When Hf2TiGeC4 [P3m1, trigonal] is calculated with r2SCAN meta-GGA (remark: doubtful), the lattice thermal conductivity along the c axis at 300 K is 11.80 W/(m K).